AlGeMn2 (I4mm), +1% uniaxial strain along [110] by r2SCAN+rVV10 -> volume per atom 13.3 Å^3/atom
BeHgZnS3 (Imm2) by ωB97X -> calculated direct band gap 7.171 eV
palmierite-type O8Sr3V2 by HSE06+BSE -> E_B of the lowest-lying direct exciton 1.926 eV, optical gap (lowest bright exciton) 3.608 eV, n at 589 nm including e–h interaction 2.022
MgO3Si (R32) by DD-RSH-CAM -> calculated VBM–CBM gap 9.27 eV; vs lab value: MgO3Si (enstatite, Pbca): band gap 8.8 eV (300 K, normal-incidence specular reflectance)